First-principles data

ordered Si0.5Ge0.5 (space group Pmm2) / r2SCAN / formation energy 0.01 eV/atom
anti-Ruddlesden-Popper Sr4P2O / r²SCAN+rVV10 (remark: doubtful: it includes the strain energy of another functional's geometry) / formation energy -1.81 eV/atom
AuNa2P (space group Cmcm) / PBE+D3 / formation energy -0.44 eV/atom
cubic perovskite TiCaO3 / revPBE (remark: doubtful: it includes the strain energy of another functional's geometry) / formation energy -2.89 eV/atom [experimental value: TiCaO3 (Pnma): formation enthalpy = -1660.6 kJ/mol (298 K)]
Pb2ZnSSe2 (space group I-4m2) / PBE / formation energy -0.43 eV/atom
AgFeVO4 (space group Imma) / PBE+U / formation energy -1.67 eV/atom
Co3PtSiS2 (space group R-3m) / PBEsol / formation energy -0.15 eV/atom
Zn2Ga2O5 (space group P63/mmc) / PBEsol / formation energy -1.69 eV/atom
ordered Zn2Ge0.5Si0.5O4 (space group I-4) / MACE-MPA-0+D3(BJ) (machine-learned potential) / formation energy -1.96 eV/atom
MoTaS4 (space group P-6m2) / rev-vdW-DF2 / formation energy -1.10 eV/atom
SnGe3S4 (space group Cm) / LDA / formation energy -0.47 eV/atom
Na4SbNbAs4 (space group I222) / PBE / formation energy -0.35 eV/atom